r2SCAN run on Si (space group Fd3̄m), 30° Shockley partial dislocation with an Hf interstitial, Burgers vector 1/6⟨112⟩, line along ⟨110⟩, glide plane (111), core structure: glide set, with its core atoms paired along the line, one defect per 15.4 Å of line (remark: not checked against measurements) finished: (+1/0) transition level above the bulk valence band maximum for the defect at the dislocation core = 0.44 eV, bulk defect level (+1/0) above Ev = 0.63 eV, bulk defect level (0/-1) above Ev = 0.72 eV